First-principles data

Calculations on tetragonal BC2Zr3 (I4/mmm, #139) (at p = 16 GPa) with PW91 yield a D(E) averaged from about 0.2 eV below to about 0.2 eV above E_F of 0.265 states/eV per atom.
With r2SCAN, we obtain for monoclinic C2NbTa (Cm, #8) (+0.5% [001] uniaxial strain) a D(E) averaged from about 0.4 eV below to about 0.4 eV above E_F of 0.320 states/eV per atom.
Calculations on tetragonal Lu2Pd2Sn (P4/mbm, #127) with PET-OMat-S (machine-learned potential) yield a K_0 of 91 GPa.
Calculations on orthorhombic GeO2Pb (Cmc21, #36) (fixed SnGeO2 cell) with LDA yield a CBM effective mass of 0.44 m0.
With PBEsol, we obtain for a sheet of SnSeTe a mean distance to the closest neighbouring atom of 2.694 Å, a thickness between the outermost atoms of 5.503 Å, a lattice constant a of 3.902 Å, a lattice constant b of 6.041 Å and an average distance from the Sn site to its 6 nearest neighbors of 2.882 Å.
With SevenNet-0 (machine-learned potential), we obtain for cubic Ag2AuCl6Y (Fm-3m, #225) (remark: without LO-TO splitting) a highest optical phonon frequency at Γ of 307 1/cm.
With PBE, we obtain for orthorhombic Al4AsSb3 (Cmmm, #65) a V/N of 22 Å³ per atom.
Calculations on trigonal CuFe2Ge2Mn (P3m1, #156) with MACE-MPA-0 (machine-learned potential) yield a min. optical phonon freq. at Γ (imag. as negative) of 80.51 1/cm.
Calculations on Zr3Ag3Sn2 (P4mm) with PBE (remark: doubtful: it includes the strain energy of another functional's geometry) yield a heat of formation of -0.2 eV/atom.
Calculations on Ge5Si (I-4m2) with r2SCAN yield a V/N of 22 Å³ per atom.
Calculations on hexagonal InN (P63/mmc, #194) with PET-OMAD-S (machine-learned potential) yield a G_VRH of 42.82 GPa, a Young's modulus (Voigt–Reuss–Hill average) of 118.0 GPa, an energy difference ΔE with respect to the wurtzite phase of 332.9 meV/atom and a Poisson's ratio (Hill) of 0.379.
Calculations on hexagonal N2TaV (P-6m2, #187) (under biaxial strain of +1.2% in the (10-10) plane) with SCAN yield a theoretical VBM–CBM gap of 0.0 eV.